H/Si(110) at a coverage of one H on every top-layer Si atom, etch step (*Si)(*SiH)2SiH → the surface without it + SiH2(g) (SiH2 leaving, with its neighbour's H), 1.25 nm² surface cell
functional: rev-vdW-DF2//r2SCAN+rVV10
remark: r2SCAN+rVV10 missed its lab check on desorption; for the first to leave a perfect terrace
reaction energy to separated products: 5.21 eV

H transfer to the surface (Si3H8* → SiH3SiHSiH3* + H*) on the Si-terminated NiSi2(111) slab with a preadsorbed Ni layer of 15.6 atoms nm⁻², surface cell area 1.15 nm²
functional: RPBE//rev-vdW-DF2
remark: not checked against measurements; an adsorbate has partly split; it may split as it lands; the surface itself rearranges; an adsorbed state may be short-lived
surface reaction energy ΔE, each adsorbate in its own cell: 0.41 eV